Calculated properties

* non-crystalline In-Ga oxide of metal composition In:Ga = 1:1, O atom (bonded to 2 In and 1 Ga at 1.83 to 2.13 Å), defect-free, quenched sample 6: r²SCAN (remark: such values missed their lab check; a learned potential made the glass) nuclear quadrupole coupling constant C_Q of ¹⁷O 4.26 MHz, η_Q 0.42
* non-crystalline In-Zn oxide of metal composition In:Zn = 1:5, Zn atom (bonded to 4 O at 1.93 to 2.01 Å) (the higher in coupling of 2 such), defect-free, quenched sample 4: HSE06 on r2SCAN geometries (remark: such values missed their lab check; a learned potential made the glass) ⁶⁷Zn quadrupole coupling C_Q (eQV_zz/h) 5.3 MHz
* c-BN, V_N defect, net spin 1 μB at charge +2 and 0 μB at charge +1: r²SCAN (remark: this method missed its lab check) charge-state transition level (2+/+) referenced to the VBM 0.11 eV, charge-state transition level (2+/+) under the CBM 4.89 eV
* α-cristobalite SiO2(101) with 4.9 single silanols per nm², O atom (in ClOV; bonded to V; accepting an H bond from O) of the adsorbed product of the step O-VOCl2* + H → O-VOCl* + HCl (earlier: VOCl3 binds at O-H and loses Cl as HCl), coverage 0.61 per nm²: HSE06 ΔSCF on r2SCAN+rVV10 geometries (remark: its lab check passed, but had no case like this; the product may have lower forms) O 1s binding energy (referenced to the vacuum level of the adsorbate-free surface, calibrated to one measured line) 536.82 eV, O 1s binding energy shift relative to the substrate peak -1.13 eV
* non-crystalline Ga-Zn oxide of metal composition Ga:Zn = 2:1, O atom (neighbours Ga at 1.83 Å (which has 4 O), Ga at 1.85 Å (4 O), Zn at 1.97 Å (4 O); 3.06 Å from the defect) at an O vacancy (charge +2; the missing O was bonded to 3 Ga; nearest metals Ga at 2.7 Å, Ga at 2.7 Å, Ga at 3.3 Å, Zn at 3.3 Å and Ga at 3.3 Å), 1 eV broadening, energy scale calibrated to ZnO's measured peak: LAK with a full core hole on r2SCAN geometries (remark: not checked against measurements; a learned potential made the glass) X-ray absorption cross-section σ at O K-edge peak 1 of 3 1.15 Mb, peak absorption cross section at the oxygen K edge (2nd peak out of 3) 0.40 Mb, O K-edge XANES peak cross-section (peak 3 of 3) 0.41 Mb
* zinc-blende SiGe, nearest-neighbor Sn_Ge–V_Si pair, an ordered alloy, charge +1, spin 1/2, about Cs symmetry, nucleus: Si with 4 Ge at 2.39 to 2.42 Å, 6.01 Å from the atom with the most spin, mean of 2 alike: r2SCAN on HSE06 geometries (remark: sensitive to the k-mesh; the isotropic part lacks core polarization) ²⁹Si Fermi contact term -5.96 MHz, axial spin-dipolar term b of the ²⁹Si A-tensor (A∥ = a_iso + 2b) -3.13 MHz
* gaseous HfCp2Br, name: bromobis(cyclopentadienyl)hafnium: binary-encounter-Bethe (BEB) theory on G0W0 levels//ωB97X-D3(BJ) (remark: not checked against measurements) total cross section for ionization by electron impact at 50 eV 33.0 Å², total cross section for ionization by electron impact at 70 eV 34.0 Å², total cross section for ionization by electron impact at 100 eV 32.4 Å², total cross section for ionization by electron impact at 200 eV 25.0 Å², total cross section for ionization by electron impact at 500 eV 14.4 Å², total cross section for ionization by electron impact at 1000 eV 8.67 Å²
* Ir(111) surface with a (2×2) overlayer of O in fcc hollows at 0.25 ML coverage, band of the C-C stretch of CH bonded to two C and Ru (the lower in wavenumber of 2 such; one mode per cell) at the reacting site after the step RuCp2 → Ru(C5H5)* + C5H5*, 1.0 nm² cell: GGA-PBEsol (remark: the product may have lower forms) d_avg of the bonds involved in the stretching mode 1.432 Å
* bond-breaking step MoCl5* → MoCl4* + Cl* on boron-precovered molybdenum (321), 16.2 B nm⁻², 1.11 nm² cell: RPBE//rev-vdW-DF2 (remark: the search may have missed a lower arrangement of the layer; the clean surface was searched harder than the layer; the clean surface's value is doubtful) E_TS(covered) − E_TS(clean), both relative to the gas phase 2.88 eV
* Cu (Fm-3m, no. 225), Ni_Cu-B_i pair, 108-site supercell: r²SCAN (remark: not checked against measurements; the lone B has another site of nearly the same energy) E_b of the most stable configuration found (E_b > 0 for attraction) 0.467 eV
* (001) face of fluorinated anatase TiO2 (terminal F: 4.7 per nm²) after 2.3 O per nm² were each replaced by 2 F atoms, 1.28 nm² cell: r2SCAN+rVV10 (remark: a rebuilt layer, which a real surface needn't reach) VBM of the upper half of the slab vs. vacuum -8.88 eV, E_CBM − E_vac for the slab's top half -6.14 eV
* OH-terminated α-Al2O3(0001) with 15.3 bridging OH nm⁻², band of the bend of OH bonded to two Al (the highest in wavenumber of 3 such; 2 modes per cell) at the reacting site after the step O-H* + (O)2HfCl2* → (O)3HfCl* + HCl (earlier: HfCl4 binds at O-H and loses Cl as HCl, then the grafted group loses Cl as HCl to another O-H), 1.4 nm² cell: GGA-PBEsol (remark: not checked against measurements; the product may have lower forms; rough, from few k-points) integrated IR absorption intensity per cell, summed over both in-plane polarisations 790 km/mol
* cleavage of CH3CH2I* into C2H5* and I* on the (111) face of rhodium predosed with 2.5 Me-amd per square nanometre, 1.57 nm² cell, Me-amd: N,N'-dimethylacetamidinate: rev-vdW-DF2 (remark: not checked against measurements) reaction energy for separately adsorbed reactants and products -1.50 eV
* the gas-phase ion-pair formation e⁻ + ScCl3(thf) → ScCl3⁻ + THF⁺ + e⁻, thf: tetrahydrofuran: B2GP-PLYP-D3(BJ)//ωB97X-D3(BJ) (remark: not checked against measurements) thermodynamic threshold (T = 0 K) 9.32 eV
* homogeneous gas-phase protolytic reaction between Sn(CH3O)2Cl2 and CH3OH producing Sn(CH3O)3Cl and HCl: PW6B95-D3(BJ)//ωB97X-D3(BJ) (remark: the same calculation in ωB97M-V missed its lab check on activation energies; the saddle lies below the separated products) enthalpy barrier at 298 K with respect to the free reactants on the singlet potential energy surface 43.0 kJ mol⁻¹
* sixth intermediate in the aqueous cleavage of the Si-N bond of Si(NH2)F2-N(SiH3)2 (a cluster model of silicon nitride) by water (helped by NH3), 3 further explicit waters, etchant at 1 mol/L, associative path; at this point: adduct: B3LYP-D4/C-PCM silicon–nitrogen separation along the bond to the leaving group 1.985 Å
* chlorine-on-oxygen substitutional defect in amorphous indium-gallium-zinc oxide (In:Ga:Zn molar ratio of 1:3:6), mean over sites: DD-PBE0 (remark: a learned potential made the glass; not checked against measurements; a lower hop is often missed; one hop doesn't show how mobile it is; the sites that gave a value needn't be typical) lowest single-hop migration barrier of Cl, charge +1 1.25 eV
* gaseous Si3H8, name: trisilane: binary-encounter-Bethe (BEB) theory on G0W0 levels//ωB97X-D3(BJ) (remark: not checked against measurements) Maxwellian-averaged ionization rate coefficient at an electron temperature of 2 eV 3.7e-16 m³/s, Maxwellian-averaged ionization rate coefficient at an electron temperature of 3 eV 3.3e-15 m³/s, Maxwellian-averaged ionization rate coefficient at an electron temperature of 5 eV 2.2e-14 m³/s, Maxwellian-averaged ionization rate coefficient at an electron temperature of 10 eV 1.1e-13 m³/s
* rutile GeO2, nearest-neighbor Al_Ge–Ga_Ge pair, charge -1, spin 1/2, about Cs symmetry, nucleus: Ga with 6 O at 1.89 to 2.05 Å, part of the defect, 2.05 Å from the atom with the most spin: r2SCAN on HSE06 geometries (remark: the isotropic part lacks core polarization; in a test radical the isotropic part was over 25% off the all-electron value) A_iso(⁶⁹Ga) -40.3 MHz, anisotropic part (A∥ − a_iso)/2 of the ⁶⁹Ga hyperfine interaction -0.75 MHz
* Sn on the Si site at the (011) twin boundary in MnP-type NiSi, 1.51 solute atoms per nm²: LAK + Landauer transport (remark: the same calculation in r2SCAN missed its lab check on pure metals' clean boundaries; may not be converged) excess specific resistance relative to the clean boundary 0.080 fΩ m², area-normalized resistance 1.97 fΩ m², 1 − T̄ (T̄ = mean electron transmission probability) 52.4 %, Landauer conductance divided by cross-sectional area 0.2661 ×10¹⁵ S/m²
* Ti5Si3 (P63/mcm, no. 193), He_i defect, under 1 bar of He, if no compound forms: PBEsol on rescaled r2SCAN geometries (remark: not checked against measurements) base-10 logarithm of the solid solubility of helium at 100 °C in atoms per matrix atom -35.5, base-10 logarithm of the solid solubility of helium at 400 °C in atoms per matrix atom -22.8, base-10 logarithm of the solid solubility of helium at 800 °C in atoms per matrix atom -16.8
* monoclinic HfO2 (P21/c, no. 14), nearest-neighbor Sr_Hf–V_O pair, on the O site with 3 Hf neighbours at a mean 2.08 Å, net spin 0 μB at charge +2 and 1 μB at charge +1, in a metastable form at charge +1: DD-r2SCAN (remark: one charge is never the lowest (negative U); the host also self-traps holes; such values missed their lab check) vertical PL energy, valence band hole captured by the defect at q = +1 2.91 eV, vertical excitation energy from the VBM to the defect level, initial charge state +2 5.62 eV
* interfacial W in the Ir(111)/N-TaN(0001) coincidence interface (N-terminated TaN, WC structure type), one solute atom per 1.02 nm², matched at 16:13 surface cells, rotated by 13.9°, TaN strained by 2.7% and 2.7%: r²SCAN (remark: not checked against measurements; an idealized interface, with no sites tried inside the TaN) energy change on moving the solute from a substitutional site in bulk Ir to the most stable segregation site -0.32 eV
* reaction RuF5* + Al* → RuF4* + AlF* on Al-terminated RuAl(100) precovered with 14.9 Al per nm², 1.07 nm² cell: r2SCAN+rVV10//rev-vdW-DF2 (remark: the same calculation in rev-vdW-DF2 missed its lab check on clean surfaces' barriers; the surface itself rearranges; it may split as it lands; the layer is metastable; the barrier may be too low, as DFT didn't follow the whole path; further bonds break past the saddle) activation barrier from reactants adsorbed at infinite separation 0.65 eV